DFT results

Task: estimate the r2SCAN meta-GGA result for the (001) surface of FeB (iron monoboride) (Cmcm, orthorhombic) (t_film = 7.4 Å).
Answer: theoretical bandgap 0.00 eV
Experimentally, bulk FeB (Pnma) has a band gap of 0 eV (a metal, no gap).